Relaxed structures from a DFT study of the P vacancy at the In core of the 30° Shockley partial in InP (F-43m)

They can include metastable forms and reference structures, such as a clean host or a free molecule. Learned potentials proposed many of the starting structures, and made any amorphous part.

The defect in the dipole's cell (In288P287, charge +3), relaxed in r2SCAN:
575
Lattice="22.3452 -20.4671 0.9988 21.172 20.4671 -0.9253 0 0 16.707" pbc="T T T"
P 13.026 9.756 -0.366
In 27.544 7.224 -0.261
P 27.513 9.775 -0.256
In 15.455 10.605 -0.255
In 29.907 10.645 -0.341
P 17.895 6.385 -0.223
P 25.14 6.377 -0.2
In 20.314 7.224 -0.191
P 20.287 9.78 -0.198
In 22.702 10.627 -0.198
P 15.484 13.173 -0.213
P 22.704 13.183 -0.151
In 25.111 14.036 -0.192
In 17.919 14.024 -0.149
P 25.134 16.59 -0.105
In 15.854 0.439 0.031
P 18.031 16.58 -0.003
In 20.447 17.475 -0.025
P 13.519 -0.482 0.14
In 27.945 -2.982 0.246
In 13.543 -3.037 0.294
P 30.515 -7.258 0.416
P 33.025 -3.772 0.381
In 11.174 -6.568 0.487
In 32.914 -6.369 0.528
P 11.223 -4.053 0.497
P 8.735 -7.283 0.624
In 6.351 -3.009 0.744
In 35.468 -2.866 0.912
P 6.398 -0.446 0.878
In 4.069 0.467 1.001
P 42.983 -0.436 1.111
In 40.6 0.441 1.188
P 35.633 -0.352 1.275
P 4.411 3.002 1.251
In 6.862 3.824 1.311
P 6.922 6.383 1.426
In 35.932 3.913 1.528
P 9.977 -0.641 1.633
P 35.97 6.454 1.56
In 9.359 7.185 1.625
P 11.893 2.916 1.721
P 33.528 3.14 1.683
In 31.146 7.29 1.696
P 31.13 9.832 1.728
In 11.792 10.652 1.682
In 14.303 3.812 1.848
P 14.25 6.372 1.776
P 28.764 6.383 1.815
P 16.662 9.778 1.845
In 26.311 10.63 1.838
P 31.28 -0.464 1.943
P 26.425 2.97 1.94
In 28.821 3.829 1.871
P 21.523 6.377 1.903
In 16.674 7.217 1.859
In 23.932 7.226 1.889
P 23.904 9.78 1.886
In 19.086 10.622 1.894
P 19.102 13.181 1.945
P 26.306 13.183 1.881
In 21.52 14.04 1.95
P 19.178 2.976 1.95
In 21.587 3.824 1.96
In 24 17.468 2.017
P 24.167 -0.442 2.093
In 12.245 0.403 2.144
In 19.334 0.427 2.127
In 26.558 0.422 2.05
P 21.59 16.596 2.06
P 16.938 -0.428 2.182
P 19.541 -17.472 2.305
In 21.951 -16.613 2.257
P 22.008 -14.058 2.339
In 24.422 -13.214 2.346
In 21.981 -6.393 2.339
P 21.915 -3.839 2.256
P 29.231 -3.847 2.338
In 17.089 -2.981 2.295
In 24.317 -2.989 2.263
In 33.509 0.684 2.325
In 17.204 -13.181 2.401
P 24.44 -10.654 2.375
P 17.199 -10.632 2.429
In 19.605 -9.79 2.379
In 26.856 -9.819 2.424
P 26.844 -7.256 2.387
P 19.575 -7.237 2.359
In 14.746 -6.403 2.449
P 14.7 -3.848 2.408
In 31.644 -2.953 2.414
In 29.253 -6.406 2.477
In 9.963 -3.105 2.48
P 31.728 -10.699 2.572
In 12.372 -9.815 2.567
P 12.353 -7.268 2.611
P 34.17 -7.228 2.617
In 7.535 -6.436 2.721
In 36.606 -6.403 2.849
P 7.561 -3.886 2.781
In 7.832 0.424 2.807
P 36.675 -3.841 2.957
In 39.13 -2.994 3.051
P 2.986 -0.44 3.109
P 39.377 -0.449 3.245
In 0.605 0.44 3.173
In 36.996 0.4 3.36
P 8.138 2.926 3.382
P 37.105 2.974 3.573
In 10.595 3.712 3.75
P 10.587 6.301 3.732
In 34.773 7.285 3.664
In 32.38 4.005 3.797
P 32.344 6.525 3.791
In 13.001 7.202 3.84
P 13.009 9.784 3.783
In 29.926 10.66 3.829
P 30.038 2.974 3.942
In 27.552 7.246 3.9
P 27.524 9.796 3.914
In 15.435 10.632 3.915
P 15.455 13.202 3.95
P 15.526 2.966 3.972
In 17.951 3.813 4.026
In 25.206 3.829 4.019
P 17.89 6.372 3.958
P 25.151 6.381 3.97
In 20.31 7.217 3.989
P 20.293 9.775 3.98
In 22.707 10.63 3.981
P 22.72 13.189 4.026
In 17.889 14.041 4.027
In 25.131 14.049 3.986
In 30.107 0.403 4.062
P 22.809 2.973 4.052
P 17.949 16.598 4.142
P 25.202 16.609 4.075
In 20.377 17.469 4.143
P 20.572 -0.437 4.198
P 27.726 -0.448 4.17
In 15.655 0.42 4.236
In 22.958 0.425 4.169
P 23.138 -17.471 4.343
In 25.559 -16.615 4.347
In 20.696 -2.988 4.334
In 18.329 -16.615 4.4
P 25.629 -14.057 4.438
In 20.799 -13.205 4.432
P 23.195 -7.247 4.435
In 18.368 -6.393 4.449
P 25.549 -3.85 4.363
P 18.303 -3.841 4.376
In 27.955 -2.986 4.389
P 13.218 -0.438 4.37
P 18.39 -14.058 4.475
In 28.052 -13.221 4.505
P 28.086 -10.654 4.52
P 20.808 -10.648 4.465
In 15.998 -9.793 4.528
In 23.219 -9.805 4.459
P 15.969 -7.244 4.52
In 25.604 -6.406 4.458
P 33.014 -3.742 4.52
In 13.472 -2.988 4.477
P 13.599 -10.646 4.623
In 30.508 -9.814 4.634
P 30.529 -7.232 4.568
In 11.112 -6.357 4.673
In 32.943 -6.331 4.669
P 11.056 -3.767 4.691
P 8.733 -7.257 4.798
In 6.444 -3.002 4.914
In 35.477 -2.95 5.048
P 6.746 -0.442 5
In 4.306 0.425 5.142
In 33.59 0.673 5.12
P 42.891 -0.442 5.297
In 40.511 0.439 5.376
P 4.451 2.98 5.417
P 35.834 -0.454 5.48
In 6.888 3.808 5.467
P 6.933 6.374 5.588
In 35.954 3.917 5.671
P 35.977 6.457 5.738
In 9.364 7.188 5.787
In 11.788 10.663 5.841
P 11.842 2.884 5.927
P 33.567 3.114 5.852
P 14.233 6.356 5.947
In 31.138 7.31 5.895
P 31.127 9.847 5.912
In 14.273 3.787 6.033
In 28.794 3.865 5.989
P 28.753 6.411 5.985
In 16.66 7.212 6.03
P 16.653 9.778 6.006
In 26.314 10.619 6.016
P 31.454 -0.365 6.145
P 19.189 2.974 6.124
P 26.41 2.98 6.111
In 21.598 3.821 6.136
P 21.53 6.374 6.079
In 23.939 7.221 6.061
P 23.907 9.774 6.062
In 19.079 10.621 6.063
P 19.097 13.182 6.104
P 26.303 13.171 6.064
In 21.517 14.041 6.117
In 26.508 0.432 6.232
P 21.58 16.599 6.206
In 23.994 17.477 6.166
P 16.964 -0.438 6.279
P 24.13 -0.442 6.282
In 19.354 0.425 6.261
In 21.931 -16.612 6.434
P 21.894 -3.844 6.436
In 24.288 -2.99 6.414
P 19.519 -17.475 6.478
P 22 -14.056 6.515
In 24.414 -13.204 6.522
P 24.439 -10.646 6.55
P 19.571 -7.238 6.543
In 21.977 -6.398 6.518
P 14.705 -3.856 6.536
P 29.234 -3.819 6.506
In 17.093 -2.989 6.454
In 31.642 -2.887 6.47
In 17.208 -13.179 6.575
P 17.199 -10.63 6.612
In 19.605 -9.791 6.558
In 26.857 -9.81 6.595
P 26.849 -7.245 6.556
In 14.754 -6.409 6.607
In 29.258 -6.386 6.612
In 12.102 0.397 6.565
P 31.728 -10.697 6.735
In 12.372 -9.814 6.702
P 12.357 -7.27 6.7
P 34.159 -7.218 6.79
In 7.531 -6.453 6.909
In 9.929 -3.105 6.921
In 36.595 -6.402 7.034
P 7.532 -3.908 7.005
P 36.639 -3.84 7.167
In 39.092 -2.98 7.224
P 3.014 -0.429 7.193
In 7.686 0.442 7.234
In 0.624 0.439 7.28
P 39.32 -0.434 7.466
In 36.946 0.488 7.574
P 8.093 2.962 7.584
P 9.934 -0.631 7.745
P 37.106 3.03 7.753
In 34.761 7.302 7.834
In 10.562 3.731 7.946
In 32.366 3.926 7.935
P 10.577 6.316 7.908
P 13.019 9.778 7.936
P 32.355 6.471 7.956
In 12.999 7.193 8.012
In 29.909 10.645 8.014
In 30.11 0.544 8.105
P 15.555 2.974 8.141
P 29.982 3.065 8.095
P 17.898 6.386 8.126
In 27.547 7.224 8.092
P 27.515 9.775 8.098
In 15.448 10.624 8.089
P 15.464 13.196 8.123
P 22.809 2.969 8.237
In 17.967 3.832 8.194
In 25.209 3.827 8.203
P 25.143 6.377 8.154
In 20.317 7.224 8.161
P 20.289 9.78 8.152
In 22.705 10.625 8.154
P 22.705 13.181 8.197
In 17.903 14.032 8.195
In 25.113 14.033 8.16
P 25.134 16.587 8.246
P 27.756 -0.42 8.309
P 17.974 16.593 8.281
In 20.41 17.475 8.309
P 20.525 -0.433 8.386
In 15.856 0.439 8.385
In 22.921 0.418 8.36
P 23.144 -17.474 8.505
In 25.567 -16.619 8.503
P 25.497 -3.855 8.524
In 20.686 -2.983 8.518
In 27.865 -2.967 8.492
P 13.521 -0.481 8.494
In 18.342 -16.603 8.58
P 25.63 -14.061 8.602
In 20.801 -13.203 8.611
P 20.811 -10.647 8.641
In 23.22 -9.806 8.635
P 23.198 -7.248 8.611
In 18.356 -6.388 8.629
In 25.607 -6.412 8.627
P 18.286 -3.833 8.559
In 13.546 -3.036 8.649
P 18.394 -14.05 8.653
In 28.057 -13.239 8.669
P 28.082 -10.667 8.691
In 15.983 -9.787 8.705
P 30.508 -7.253 8.719
P 15.951 -7.233 8.702
P 32.986 -3.744 8.675
P 13.572 -10.616 8.799
In 30.506 -9.841 8.799
In 11.176 -6.567 8.841
In 32.897 -6.34 8.817
P 11.226 -4.052 8.852
P 8.738 -7.283 8.978
In 6.352 -3.009 9.096
In 35.423 -2.86 9.213
P 6.398 -0.446 9.23
In 4.068 0.466 9.352
P 42.976 -0.438 9.458
In 40.594 0.439 9.516
P 35.651 -0.355 9.623
P 4.41 3.001 9.604
In 6.862 3.821 9.663
P 6.92 6.382 9.777
In 35.933 3.923 9.853
P 35.97 6.462 9.907
P 9.978 -0.64 9.988
P 33.526 3.154 10.031
In 9.359 7.178 9.973
In 11.808 10.604 10.004
In 31.221 -2.757 10.113
P 11.893 2.918 10.073
P 14.248 6.377 10.118
In 31.147 7.293 10.054
P 31.131 9.834 10.086
In 14.303 3.815 10.197
In 28.814 3.844 10.232
P 28.762 6.395 10.179
In 16.675 7.215 10.205
In 23.935 7.225 10.243
P 16.663 9.779 10.182
P 23.906 9.779 10.239
In 19.087 10.625 10.241
In 26.314 10.627 10.193
P 26.307 13.181 10.234
P 31.223 -0.295 10.256
P 19.181 2.975 10.303
P 26.422 2.981 10.299
In 21.591 3.823 10.314
P 21.525 6.376 10.256
P 19.103 13.187 10.282
In 21.523 14.042 10.295
P 24.158 -0.439 10.45
In 26.539 0.437 10.388
P 21.575 16.599 10.392
In 23.99 17.468 10.36
P 16.941 -0.428 10.536
In 12.246 0.404 10.498
In 19.337 0.427 10.482
P 19.537 -17.475 10.65
In 21.947 -16.615 10.605
P 21.911 -3.839 10.614
In 24.309 -2.985 10.617
In 33.539 0.69 10.62
P 22.004 -14.06 10.691
In 17.205 -13.179 10.75
In 24.419 -13.219 10.696
P 24.432 -10.658 10.727
In 19.606 -9.79 10.731
P 26.833 -7.262 10.738
P 19.576 -7.236 10.713
In 21.982 -6.393 10.693
P 29.073 -3.872 10.659
In 17.094 -2.98 10.652
P 17.199 -10.63 10.781
In 26.846 -9.828 10.764
In 14.748 -6.402 10.803
In 29.246 -6.44 10.759
P 14.704 -3.847 10.764
In 9.963 -3.105 10.834
P 31.724 -10.697 10.917
In 12.373 -9.813 10.922
P 34.183 -7.224 10.928
P 12.354 -7.266 10.966
In 7.535 -6.436 11.074
P 7.561 -3.886 11.134
In 36.639 -6.427 11.224
In 7.83 0.422 11.159
P 36.645 -3.847 11.289
In 39.166 -2.995 11.37
P 2.982 -0.44 11.46
In 0.6 0.439 11.52
P 39.396 -0.449 11.594
In 37.044 0.46 11.658
P 8.137 2.924 11.735
P 37.112 3.011 11.909
In 34.776 7.282 12.017
In 10.594 3.709 12.103
P 10.585 6.299 12.084
P 32.347 6.52 12.148
P 13.012 9.773 12.132
In 32.392 4.001 12.159
In 13.004 7.185 12.19
In 29.925 10.661 12.186
P 15.525 2.968 12.322
P 30.042 2.984 12.309
P 17.889 6.372 12.307
P 25.15 6.383 12.329
In 20.309 7.218 12.34
In 27.552 7.244 12.267
P 20.291 9.777 12.329
P 27.524 9.795 12.274
In 15.449 10.6 12.265
In 22.707 10.631 12.332
P 15.493 13.175 12.297
In 25.131 14.05 12.337
In 30.064 0.423 12.434
P 22.809 2.974 12.411
In 17.951 3.813 12.377
In 25.205 3.831 12.382
P 22.719 13.191 12.375
In 17.924 14.041 12.378
P 25.196 16.611 12.42
P 27.699 -0.427 12.53
In 22.958 0.426 12.532
P 17.959 16.602 12.487
In 20.394 17.47 12.489
P 20.573 -0.437 12.555
In 15.656 0.421 12.588
P 23.133 -17.473 12.693
In 18.345 -16.601 12.746
In 25.555 -16.621 12.699
P 25.542 -3.85 12.726
P 18.308 -3.841 12.733
In 20.702 -2.987 12.697
P 13.219 -0.437 12.723
P 25.62 -14.064 12.791
P 18.394 -14.048 12.827
In 20.803 -13.2 12.785
P 20.809 -10.643 12.818
In 23.22 -9.802 12.813
P 23.199 -7.244 12.79
In 18.37 -6.393 12.804
In 25.609 -6.407 12.817
In 13.472 -2.989 12.83
In 27.925 -2.946 12.763
In 28.044 -13.243 12.859
P 28.055 -10.674 12.874
In 15.999 -9.793 12.881
P 30.452 -7.269 12.927
P 15.97 -7.245 12.874
P 13.6 -10.648 12.977
In 30.476 -9.89 12.989
In 11.112 -6.358 13.027
P 11.056 -3.768 13.045
In 32.936 -6.969 13.067
P 8.732 -7.256 13.153
In 6.44 -3.002 13.264
P 6.743 -0.442 13.353
In 33.603 0.663 13.419
In 36.15 -2.794 13.509
In 4.302 0.424 13.494
P 42.897 -0.441 13.652
In 40.522 0.446 13.734
P 35.917 -0.354 13.832
P 4.447 2.979 13.77
In 6.886 3.802 13.821
P 6.93 6.368 13.943
In 35.964 3.912 14.031
P 35.978 6.452 14.093
In 9.363 7.171 14.146
P 33.58 3.088 14.21
In 11.816 10.568 14.238
P 11.84 2.882 14.281
P 14.232 6.352 14.302
P 28.757 6.396 14.349
In 31.138 7.305 14.252
P 31.127 9.843 14.267
In 14.272 3.783 14.386
In 28.803 3.845 14.372
P 21.525 6.376 14.432
In 16.662 7.201 14.384
In 23.935 7.223 14.417
P 16.657 9.767 14.363
P 23.903 9.777 14.416
In 19.083 10.618 14.415
In 26.311 10.622 14.371
P 26.299 13.174 14.418
P 31.487 -0.394 14.474
P 19.186 2.975 14.478
P 26.412 2.979 14.475
In 21.594 3.823 14.492
P 19.108 13.18 14.462
In 21.527 14.043 14.471
In 23.998 17.478 14.517
P 16.963 -0.438 14.632
P 24.133 -0.444 14.645
In 19.353 0.426 14.616
In 26.507 0.435 14.621
P 21.585 16.601 14.559
P 19.519 -17.468 14.83
In 21.934 -16.61 14.787
P 21.909 -3.841 14.799
In 17.092 -2.989 14.808
In 24.308 -2.99 14.798
P 22 -14.054 14.869
In 17.21 -13.18 14.93
In 24.414 -13.205 14.878
P 24.436 -10.645 14.906
In 19.606 -9.79 14.913
P 19.574 -7.236 14.897
P 26.85 -7.246 14.917
In 21.98 -6.395 14.875
P 14.704 -3.857 14.889
P 29.225 -3.848 14.86
In 12.101 0.395 14.918
P 17.2 -10.631 14.967
In 26.853 -9.814 14.963
In 14.753 -6.411 14.96
In 29.264 -6.424 15.043
P 31.726 -10.707 15.098
In 12.373 -9.819 15.057
P 12.356 -7.274 15.054
P 34.204 -7.281 15.216
In 7.528 -6.452 15.263
In 9.926 -3.105 15.273
In 31.453 -2.748 15.34
In 36.666 -6.456 15.385
P 7.527 -3.906 15.356
P 3.015 -0.428 15.548
P 36.778 -3.895 15.638
In 39.228 -2.985 15.645
In 0.627 0.441 15.639
In 7.683 0.44 15.587
P 39.344 -0.431 15.831
P 8.091 2.96 15.939
In 36.983 0.519 15.999
P 9.932 -0.632 16.098
P 37.119 3.053 16.123
In 34.762 7.292 16.194
In 10.56 3.727 16.301
In 32.376 3.911 16.299
P 10.575 6.31 16.268
P 32.356 6.456 16.307
In 13.002 7.176 16.378
P 15.552 2.973 16.496
P 30.009 3.001 16.459
In 17.964 3.832 16.549
In 30.158 0.469 16.553
P 22.806 2.969 16.59
In 25.206 3.828 16.563
P 20.524 -0.432 16.741
P 27.779 -0.442 16.672
In 22.921 0.419 16.721
P 23.143 -17.472 16.86
In 18.357 -16.592 16.942
In 25.567 -16.619 16.858
P 18.285 -3.833 16.911
P 25.551 -3.849 16.895
In 20.685 -2.982 16.873
P 25.63 -14.061 16.958
P 18.399 -14.042 17.01
In 20.807 -13.197 16.967
In 28.057 -13.239 17.027
P 20.814 -10.642 16.996
In 23.223 -9.801 16.995
P 23.203 -7.244 16.966
In 18.354 -6.388 16.983
In 25.613 -6.406 16.998
P 28.084 -10.668 17.051
In 15.982 -9.79 17.06
P 15.95 -7.236 17.055
P 13.572 -10.624 17.154
In 30.508 -9.846 17.173
